Computed values

Calculations on Sn₄K₃Cs (Cmcm) with r2SCAN yield an E_f of -0.32 eV per atom.